With LAK ΔSCF on r2SCAN geometries, we obtain for a Ga atom (neighbours O at 1.84, 1.88 and 1.88 Å; H at 1.63 Å; nearest metal In at 3.01 Å; 1.62 Å from the defect) at an O vacancy holding two H (charge +2; as one H on metal and a hydroxyl; the missing O was bonded to 1 In, 1 Ga and 1 Zn; nearest metals Ga at 1.6 Å, Zn at 2.0 Å, Zn at 3.0 Å, In at 3.0 Å and In at 3.6 Å) in low-density amorphous InGaZnO₄ (5.24 g/cm³) (remark: not checked against measurements; a learned potential made the glass; without the cell's charged background, about 0.2 eV higher per unit of positive charge) a core-level Ga 2p binding-energy shift (relative to its element's mean in the defect-free film) of 0.35 eV.